## amorphous HfO2 with 6.7 OH/nm², reaction HfCl4 → HfCl3* + Cl* at a full inhibitor layer of 1,2,4-triazole (bound by triazole + OH* → C2H2N3* + H2O; 4.2 per nm²), less one molecule per cell,, cell footprint 1.19 nm², gas pressure set to 10 Pa
transition-state theory on rev-vdW-DF2//r2SCAN+rVV10 results
remark: not checked against measurements; an unconfirmed saddle; one patch of a glass that a learned potential made; the product can fall back, so it assumes a further step that takes 1 s; with estimated vibrations
log10 of the net rate per site in s⁻¹, ignoring competing reactions (150 °C): -1.5
log10 of the net rate per site in s⁻¹, ignoring competing reactions (250 °C): -2.7
log10 of the net rate per site in s⁻¹, ignoring competing reactions (350 °C): -4.4